Calculated properties

According to r²SCAN, SrV2O6 (space group C2/c, no. 15) has a V–O nearest-neighbor distance of 1.64 angstrom and a Sr–O nearest-neighbor distance of 2.44 angstrom.